Calculated properties

ωB97M-V without VV10//ωB97X-D3(BJ) gives gaseous GaCl3(NHMe2) (name: trichloro(dimethylamine)gallium) an electric dipole moment of 6.54 D.
scalar-relativistic r2SCAN predicts that an isolated pair of neutral Li and Pt atoms (lowest electronic state found, positive if the Pt end is positive) has a dipole moment function μ(R) at R = 1.5 Å of -2.97 D, a dipole moment function μ(R) at R = 1.6 Å of -3.86 D and a dipole moment function μ(R) at R = 1.8 Å of -4.21 D.
PBE0-D3(BJ) predicts that gaseous Al(hfac)Cl2 (hfac: hexafluoroacetylacetonate) has a μ of 3.84 D, a HOMO level of -8.93 eV, a calculated frontier orbital energy gap of 4.91 eV, a zero-point energy of 189.2 kJ/mol and a S° at 298 K of 530 J/(mol K).
scalar-relativistic r2SCAN gives a free pair of neutral fluorine and vanadium atoms (lowest state found, positive when the dipole vector (− to +) points toward V) a dipole moment function μ(R) at R = 1.5 Å of 1.07 D.
ωB97M-V without VV10//ωB97X-D3(BJ) predicts that gaseous WS3 (name: tungsten trisulfide) has an electric dipole moment of 3.30 D.
scalar-relativistic r2SCAN gives a free pair of neutral silver and cesium atoms (lowest state found, positive when the dipole vector (− to +) points toward Cs) a dipole moment function μ(R) at R = 0.35 Å of 0.35 D, a dipole moment function μ(R) at R = 0.4 Å of 0.93 D, a dipole moment function μ(R) at R = 0.45 Å of 2.77 D, a dipole moment function μ(R) at R = 0.5 Å of 3.94 D, a dipole moment function μ(R) at R = 0.6 Å of -1.79 D and a dipole moment function μ(R) at R = 0.7 Å of 1.71 D.
scalar-relativistic r2SCAN predicts that a free pair of neutral helium and tellurium atoms (lowest state found, positive when the dipole vector (− to +) points toward Te) has a dipole moment function μ(R) at R = 1.4 Å of -1.07 D, a dipole moment function μ(R) at R = 1.5 Å of -1.00 D, a dipole moment function μ(R) at R = 1.6 Å of -0.92 D, a dipole moment function μ(R) at R = 1.8 Å of -0.74 D, a dipole moment function μ(R) at R = 2 Å of -1.02 D and a dipole moment function μ(R) at R = 2.2 Å of -0.72 D.
ωB97M-V without VV10//ωB97X-D3(BJ) gives gaseous SiHMe3 (name: trimethylsilane) an electric dipole moment of 0.57 D.
scalar-relativistic r2SCAN predicts that a free pair of neutral helium and indium atoms (lowest state found, positive when the dipole vector (− to +) points toward In) has a dipole moment function μ(R) at R = 1.3 Å of -2.56 D, a dipole moment function μ(R) at R = 1.4 Å of -2.32 D, a dipole moment function μ(R) at R = 1.5 Å of -2.07 D, a dipole moment function μ(R) at R = 1.6 Å of -1.83 D, a dipole moment function μ(R) at R = 1.8 Å of -1.39 D and a dipole moment function μ(R) at R = 2 Å of -1.02 D.
PBE0-D3(BJ) predicts that gaseous As(tBu)Cl2 has a molecular dipole moment of 3.03 D, an energy of the highest occupied molecular orbital of -7.37 eV, a calculated E_LUMO − E_HOMO of 6.08 eV, a ZPE of 326.3 kJ/mol, a standard molar entropy S°_m(298 K) of 413 J/(mol K) and a harmonic frequency of the strongest IR band of 379 cm-1.
PBE0-D3(BJ) predicts that gaseous Cr(tfac)3 (tfac: trifluoroacetylacetonato) has a molecular dipole moment of 3.74 D, an energy of the highest occupied molecular orbital of -7.15 eV, a calculated E_LUMO − E_HOMO of 4.51 eV, a ZPE of 717.1 kJ/mol, a standard molar entropy S°_m(298 K) of 839 J/(mol K) and a harmonic frequency of the strongest IR band of 1672 cm-1.
PBE0-D3(BJ) predicts that gaseous Se(OH) has a molecular dipole moment of 1.38 D, an energy of the highest occupied molecular orbital of -6.61 eV, a calculated E_LUMO − E_HOMO of 2.92 eV, a ZPE of 33.9 kJ/mol, a standard molar entropy S°_m(298 K) of 252 J/(mol K) and a harmonic frequency of the strongest IR band of 3846 cm-1.
PBE0-D3(BJ) gives gaseous [Cu(NH2)]2 a molecular dipole moment of 0.00 D, an energy of the highest occupied molecular orbital of -5.30 eV, a calculated E_LUMO − E_HOMO of 3.93 eV, a ZPE of 138.1 kJ/mol, a standard molar entropy S°_m(298 K) of 321 J/(mol K) and a harmonic frequency of the strongest IR band of 697 cm-1.
ωB97M-V without VV10//ωB97X-D3(BJ) gives gaseous SiMe2(vinyl) (name: dimethyl(vinyl)silicon) an electric dipole moment of 0.62 D.
rev-vdW-DF2 gives gaseous Ti(C14H25N2)2(NMe2)2 (C14H25N2 has SMILES CC(=NC1CCCCC1)[N-]C1CCCCC1) (from the crystal with space group P21, 2 formula units per primitive cell) an electric dipole moment of 1.36 D and an average Ti–N bond length of 2.106 Å.
rev-vdW-DF2 predicts that gaseous Hf2(C6H18N4Si)2(NMe2)4 (C6H18N4Si has SMILES CN(C)[Si]([N-2])(N(C)C)N(C)C) (from the crystal with space group P21/c, 2 formula units per primitive cell) has an electric dipole moment of 0.00 D, a lowest harmonic frequency of 14 cm-1, an average Hf–N bond length of 2.163 Å and a mean bridged Hf-Hf distance of 3.182 Å.